Simulation summary

Within PBEsol, the (10-10) surface of trigonal Nb<sub>2</sub>ZrBaO<sub>8</sub> (P-3m1) (5.1 Å film) is found to have an electron affinity of 5.0 eV.
Within r2SCAN+SOC, Ba2Sr6Ca (C2/m) is found to have a density of states within about 0.2 eV of the Fermi level of 1.288 states/eV per atom.
The (100) surface of tetragonal VZn<sub>2</sub>AcN<sub>4</sub> (I-42m) (10.7 Å film) was studied in BEEF-vdW, where its electron affinity equals 4.4 eV.
Within r2SCAN+rVV10, the (010) surface of monoclinic GaCoZr<sub>2</sub> (P2<sub>1</sub>/m) (11.3 Å film) is found to have a work function of 4.0 eV.